{"formula": "ZnSc2SnN4", "sg": "I-4", "xc": "RPA@r2SCAN", "formation energy [eV/atom]": -0.87}
{"formula": "Cs2K2Mg4SbP3", "sg": "I4mm", "xc": "HSE06", "formation energy [eV/atom]": -0.68}
{"formula": "AgGaPH", "sg": "P3m1", "xc": "LDA", "formation energy [eV/atom]": 0.11}
{"formula": "Cd2Zn4Se3Te3", "sg": "P3m1", "xc": "LDA", "remark": "doubtful: it includes the strain energy of another functional's geometry", "formation energy [eV/atom]": -0.43}
{"formula": "Ga2BN2Sb", "sg": "Cm", "xc": "RPA@r2SCAN", "remark": "doubtful: it includes the strain energy of another functional's geometry", "formation energy [eV/atom]": -0.20}
{"formula": "PdAu2Sn4", "sg": "R-3m", "xc": "HSE06", "formation energy [eV/atom]": -0.23}
{"formula": "Mo2RhPt", "sg": "Pmmm", "xc": "r2SCAN", "formation energy [eV/atom]": -0.26}
{"formula": "ZrAlZn", "sg": "I4mm", "xc": "HSE06", "formation energy [eV/atom]": -0.29}
{"formula": "CsLiMgO2", "sg": "C2/m", "xc": "LDA", "formation energy [eV/atom]": -2.29}
{"formula": "CuC2N2S2", "sg": "P-1", "xc": "PET-OMat-S (machine-learned potential)", "remark": "doubtful: it includes the strain energy of another functional's geometry", "formation energy [eV/atom]": 0.20}
{"formula": "Li4HgP2", "sg": "R-3m", "xc": "PBEsol+D3(BJ)", "formation energy [eV/atom]": -0.52}
{"formula": "Al2SbAs", "sg": "P-4m2", "case": "(1,1) superlattice", "xc": "PBEsol+D3(BJ)", "remark": "doubtful: it includes the strain energy of another functional's geometry", "formation energy [eV/atom]": -0.16}